Computed values

Calculations on Pb₃HfTi₂O₉ [Pm] with revTPSS (remark: doubtful: it includes the strain energy of another functional's geometry) yield a formation energy from the elements of -2.41 eV/atom.
With r2SCAN, we obtain for Ti₂Co₃Sn₂ [R3m] (remark: doubtful: it includes the strain energy of another functional's geometry) a formation energy from the elements of -0.37 eV/atom.